Computed values

With r2SCAN+rVV10, we obtain for K2Ba5Mg4Mn8As12 [No. 164] a net spin moment of 0.00 Bohr magnetons per atom. Calculations on Sc7Sn2N6 [P63/mmc] with r2SCAN+rVV10 yield a net spin moment of 0.00 Bohr magnetons per atom. With r2SCAN+rVV10, we obtain for Cs5Ga2Al3Te10 [No. 140] a net spin moment of 0.00 Bohr magnetons per atom. With r2SCAN+rVV10, we obtain for ZrVReO8 [No. 4] a net spin moment of 0.00 Bohr magnetons per atom. With r2SCAN, we obtain for CdAlAsS [No. 29] a net spin moment of 0.00 Bohr magnetons per atom. Calculations on ZrRhAs [No. 62] with r2SCAN yield a net spin moment of 0.00 Bohr magnetons per atom. Calculations on Cu2AuSbSe4 [I-42m] with r2SCAN+rVV10 yield a net spin moment of 0.00 Bohr magnetons per atom. With r2SCAN+rVV10, we obtain for Hf16Ta4TlC16Sb8 [No. 12] a net spin moment of 0.00 Bohr magnetons per atom. With HSE06, we obtain for HgSi2O4 [No. 156] a net spin moment of 0.00 Bohr magnetons per atom. Calculations on PbSiTeO6 [P312] with r2SCAN yield a net spin moment of 0.00 Bohr magnetons per atom. Calculations on Bi2O3 [No. 129] with r2SCAN+D4 yield a net spin moment of 0.00 Bohr magnetons per atom. Calculations on ordered ZnSe0.125S0.875 [No. 156] with r2SCAN+rVV10 yield a net spin moment of 0.00 Bohr magnetons per atom. Calculations on Zr3Ni2CuSn3 [Imm2] with r2SCAN+rVV10 yield a net spin moment of 0.00 Bohr magnetons per atom. With r2SCAN, we obtain for Cr2MnC2 [Pnma] a net spin moment of 0.00 Bohr magnetons per atom. Calculations on TiCl3F [No. 88] with r2SCAN yield a net spin moment of 0.00 Bohr magnetons per atom. With r2SCAN, we obtain for MgHf3Zn2Al18 [No. 47] a net spin moment of 0.00 Bohr magnetons per atom. With r2SCAN, we obtain for RbMo2O4 [No. 2] a net spin moment of 0.00 Bohr magnetons per atom. Calculations on Ba3H2Si2O6 [Pmn21] with r2SCAN+rVV10 yield a net spin moment of 0.00 Bohr magnetons per atom. Calculations on ZnBe2O3 [No. 119] with HSEsol yield a net spin moment of 0.00 Bohr magnetons per atom. Calculations on RbCoO2 [No. 122] with HSE06 yield a net spin moment of 0.00 Bohr magnetons per atom. Calculations on LiInOF2 [No. 62] with r2SCAN+rVV10 yield a net spin moment of 0.00 Bohr magnetons per atom. With r2SCAN, we obtain for ZrNi4P2 [No. 136] a net spin moment of 0.00 Bohr magnetons per atom. Calculations on GaTaO4 [No. 60] with r2SCAN yield a net spin moment of 0.00 Bohr magnetons per atom. Calculations on BiAl3Te6 [No. 162] with r2SCAN+rVV10 yield a net spin moment of 0.00 Bohr magnetons per atom. With r2SCAN+rVV10, we obtain for ZrSnO3 [No. 148] a net spin moment of 0.00 Bohr magnetons per atom. Calculations on Na3LuF6 [No. 206] with r2SCAN yield a net spin moment of 0.00 Bohr magnetons per atom. With r2SCAN+rVV10, we obtain for CsLa4InTe4 [P2/m] a net spin moment of 0.00 Bohr magnetons per atom. Calculations on BaLa3S4 [No. 194] with r2SCAN+rVV10 yield a net spin moment of 0.00 Bohr magnetons per atom. With r2SCAN, we obtain for W9Au6Si16 [No. 139] a net spin moment of 0.00 Bohr magnetons per atom. With r2SCAN, we obtain for Ba4Ca8H21F3 [No. 189] a net spin moment of 0.00 Bohr magnetons per atom. With r2SCAN+U, we obtain for Ba2SrFe2O6 [No. 139] a net spin moment of 0.00 Bohr magnetons per atom. With LDA, we obtain for Fe2Ni6P [No. 65] (remark: the magnetic order is undecided) a net spin moment of 0.00 Bohr magnetons per atom.